Cu₃Mg₄Rh (#123), neutral magnesium antisite on the copper site (site 1 of 3), 32-atom supercell, referenced to the pure elements
functional: PET-MAD-S 1.6 (machine-learned potential)
formation energy: 0.48 eV

AuCuSi₂Y₂ (#187), neutral gold vacancy, 24-atom supercell, referenced to the pure elements
functional: DFT-LDA
remark: doubtful: it includes the strain energy of another functional's geometry
formation energy: 2.30 eV

Ba₂S (#129), neutral sulfur self-interstitial, 24-atom simulation cell, Ba-rich chemical potentials
functional: r²SCAN+SOC
formation energy: 0.01 eV

IO₆PbSc (#149), neutral fluorine at an interstitial site, 27-atom supercell, referenced to the pure elements
functional: SevenNet-l3i5 (machine-learned potential)
formation energy: -1.53 eV

Pt6Ga8Si (R-3), neutral Ga vacancy (11-fold site), 30-atom cell, from the pure elements
functional: N12
remark: doubtful: it includes the strain energy of another functional's geometry
formation energy: 1.36 eV

CuF₆LiSr (#149), neutral fluorine vacancy, 27-atom supercell, referenced to the pure elements
functional: DFT (r2SCAN)
formation energy: 2.37 eV

AgNi2AsO6 (R3), neutral As interstitial, 40-atom cell, from the pure elements
functional: DFT (PBEsol)
remark: doubtful: the cell isn't fully relaxed
formation energy: -0.05 eV

Ir7Zn (Fm-3m), neutral Zn vacancy, 32-atom cell, Zn-rich
functional: PET-MAD-S 1.6 (machine-learned potential)
formation energy: 1.93 eV

S₂Se₆Sn₃Ta (#156), neutral selenium vacancy (site 1 of 6), 48-atom supercell, referenced to the pure elements
functional: DFT-LDA
remark: doubtful: it includes the strain energy of another functional's geometry
formation energy: 2.03 eV

CdPbSnTe₃ (#1), neutral cadmium vacancy (site 1 of 2), 36-atom supercell, referenced to the pure elements
functional: DFT-LDA
remark: doubtful: it includes the strain energy of another functional's geometry
formation energy: 0.93 eV

AlRhRuSi (#216), neutral ruthenium antisite on the aluminum site, 32-atom supercell, referenced to the pure elements
functional: mBEEF
remark: doubtful: it includes the strain energy of another functional's geometry
formation energy: 3.67 eV

FeIr₂Mg (#123), neutral iridium vacancy, 32-atom supercell, referenced to the pure elements
functional: AM05
remark: doubtful: it includes the strain energy of another functional's geometry
formation energy: 2.06 eV

Al₄CdP₄Se (#160), neutral aluminum self-interstitial, 40-atom supercell, referenced to the pure elements
functional: rev-vdW-DF2
remark: doubtful: it includes the strain energy of another functional's geometry
formation energy: 3.23 eV

Cu₂Se₂SnTe₂Zn (#42), neutral zinc antisite on the copper site, 32-atom supercell, referenced to the pure elements
functional: DFT-LDA
remark: doubtful: it includes the strain energy of another functional's geometry
formation energy: -0.47 eV

As₃CuNi₄Y₂ (#115), neutral arsenic vacancy (4-fold site), 30-atom supercell, referenced to the pure elements
functional: SevenNet-0 (machine-learned potential)
formation energy: 3.07 eV

Ca₂Cl₅Rb (#71), neutral oxygen at an interstitial site, 32-atom supercell, referenced to the pure elements
functional: SevenNet-l3i5+D3(BJ) (machine-learned potential)
formation energy: 0.82 eV

ordered CdS₀.₂₅Te₀.₇₅ (#160), neutral cadmium vacancy (site 3 of 4), 32-atom supercell, referenced to the pure elements
functional: DFT (r2SCAN)
formation energy: 3.23 eV

Mo₃S₅Se₃V (#156), neutral molybdenum vacancy (site 1 of 3), 36-atom supercell, referenced to the pure elements
functional: rVV10
formation energy: 5.04 eV

Ca₂PdRh (#225), neutral calcium antisite on the palladium site, 32-atom supercell, referenced to the pure elements
functional: DFT (r2SCAN)
formation energy: 1.44 eV

Ba₂Ga₄In₃Zn (#115), neutral gallium vacancy (site 3 of 3), 30-atom supercell, referenced to the pure elements
functional: PET-OMat-S (machine-learned potential)
formation energy: 0.88 eV

BrCl₃Fr (#1), neutral chlorine vacancy (site 1 of 6), 30-atom supercell, referenced to the pure elements
functional: optB86b-vdW
remark: doubtful: it includes the strain energy of another functional's geometry
formation energy: 1.39 eV

Ba₅Ga₂Sb (#69), neutral barium vacancy (site 1 of 3), 32-atom supercell, referenced to the pure elements
functional: hybrid DFT (HSE06)
remark: doubtful: it includes the strain energy of another functional's geometry
formation energy: 0.64 eV

Na2HOBr (P21/m), neutral Br vacancy, 30-atom cell, from the pure elements
functional: DFT (r2SCAN)
formation energy: 4.44 eV

ScV2AlO6 (R3), neutral V vacancy (site 2 of 2), 40-atom cell, from the pure elements
functional: DFT (PBEsol)
formation energy: 2.14 eV

C₃HfTaV (#156), neutral vanadium vacancy (site 1 of 2), 48-atom supercell, referenced to the pure elements
functional: DFT (PBEsol)
formation energy: 5.91 eV

Ag₂SbSn (#11), neutral hydrogen at an interstitial site, 32-atom supercell, referenced to the pure elements
functional: r²SCAN-L
remark: doubtful: it includes the strain energy of another functional's geometry
formation energy: 0.71 eV

NbNi₂ (#139), neutral nickel vacancy, 27-atom simulation cell, Ni-rich chemical potentials
functional: DFT (PBEsol)
formation energy: 1.92 eV

Co₇Nb₃Ti₃ (#160), neutral cobalt antisite on the titanium site (site 2 of 3), 52-atom supercell, referenced to the pure elements
functional: PET-OMat-S (machine-learned potential)
formation energy: 0.83 eV

Bi₃Ca₅O₁₂ (#189), neutral bismuth self-interstitial, 40-atom supercell, referenced to the pure elements
functional: r²SCAN-L
remark: doubtful: it includes the strain energy of another functional's geometry
formation energy: -0.08 eV

Be₂P₂Sr (#139), neutral phosphorus vacancy, 25-atom supercell, referenced to the pure elements
functional: DFT (r2SCAN)
formation energy: 3.56 eV

Pd6Cu5Ge (Immm), neutral Pd-on-Cu antisite (next to 6 Cu and 8 Pd), 24-atom cell, from the pure elements
functional: optPBE-vdW
remark: doubtful: it includes the strain energy of another functional's geometry
formation energy: 0.53 eV

Nb₁₄RhTa (#123), neutral niobium vacancy (site 3 of 5), 32-atom supercell, referenced to the pure elements
functional: PET-OMAD-S (machine-learned potential)
formation energy: 2.78 eV